Computed values

| formula | symmetry | system | method | remark | surface energy σ [J m-2] |
|---|---|---|---|---|---|
| Mg3Zn3S5Se | Cm | (010) surface, 11.8 Å film | DFT-LDA | doubtful: it includes the strain energy of another functional's geometry | 0.69 |
| tetragonal Pb4CdS3Se2(100) | I4mm | slab thickness = 4.2 Å | WC | doubtful: it includes the strain energy of another functional's geometry | 0.28 |
| Sc4O | Cmce | (110) surface, 5.6 Å film | HSE06 hybrid DFT | doubtful: it includes the strain energy of another functional's geometry | 1.44 |
| Li4UO5 | I4/m | (110) surface, 18.9 Å film | HSE06 hybrid DFT | - | 0.48 |
| tetragonal HfCuSi2(100) | P4/nmm | slab thickness = 9.1 Å | DFT-LDA | doubtful: it includes the strain energy of another functional's geometry | 2.30 |
| orthorhombic InAuZrTe3(010) | Cmcm | slab thickness = 22.4 Å | PET-OMat-S (machine-learned potential) | - | 0.05 |
| tetragonal TiNb2Ga4(101) | I4/mmm | slab thickness = 8.4 Å | MACE-MPA-0 (machine-learned potential) | - | 1.23 |
| tetragonal ordered In0.2Ga0.8As0.4Sb0.6(100) | I-4m2 | slab thickness = 6.4 Å | HISS | doubtful: it includes the strain energy of another functional's geometry | 0.62 |
| Cd2Hg3S2Te3 | R3m | (11-20) surface, 4.4 Å film | HSE06 hybrid DFT | doubtful: it includes the strain energy of another functional's geometry | 0.10 |
| orthorhombic ZrTiN(010) | Pmmn | slab thickness = 10.3 Å | HISS | doubtful: it includes the strain energy of another functional's geometry | 1.90 |
| trigonal BaIrAlO6(11-20) | P312 | slab thickness = 5.1 Å | DFT (PBEsol) | - | 0.61 |
| hexagonal MgCN2(11-20) | P63/mmc | slab thickness = 8.1 Å | r2SCAN meta-GGA | - | 0.85 |
| tetragonal Ti4RuFe3(110) | P4/mmm | slab thickness = 10.4 Å | r2SCAN meta-GGA | - | 2.87 |
| Cs2GeCl5Br | I4mm | (100) surface, 11.0 Å film | DFT (PBEsol) | - | 0.11 |
| Fe2CoPt2Ni | P4mm | (110) surface, 5.6 Å film | EAM (force field) | - | 2.42 |
| Sc4RhPt2Zn | R-3m | (10-10) surface, 5.3 Å film | PET-MAD-S 1.6 (machine-learned potential) | - | 1.56 |
| rhombohedral Ta2Nb2C3(11-20) | R-3m | slab thickness = 7.8 Å | PET-OMAD-S (machine-learned potential) | - | 3.38 |
| Mg5Zn | P4/mmm | (110) surface, 6.7 Å film | rev-vdW-DF2 | doubtful: it includes the strain energy of another functional's geometry | 0.77 |
| tetragonal Cd3SnSe4(100) | I-42m | slab thickness = 15.6 Å | r2SCAN meta-GGA | - | 0.60 |
| rhombohedral CaAg4ZnGa2(10-10) | R-3m | slab thickness = 6.4 Å | PET-OMAD-S (machine-learned potential) | - | 0.89 |
| tetragonal ordered Cd0.2Hg0.8Se0.4Te0.6(100) | I-4m2 | slab thickness = 6.8 Å | r²SCAN+D4 | doubtful: it includes the strain energy of another functional's geometry | 0.28 |
| orthorhombic ordered Cd0.75Zn0.25Te(010) | Pmc21 | slab thickness = 15.6 Å | HSE06 hybrid DFT | - | 0.23 |
| tetragonal FePt2(001) | I4/mmm | slab thickness = 11.3 Å | DFT (PBEsol) | - | 1.86 |
| tetragonal ordered W0.5Mo0.5Si(110) | P4mm | slab thickness = 13.4 Å | HSEsol | doubtful: it includes the strain energy of another functional's geometry | 2.66 |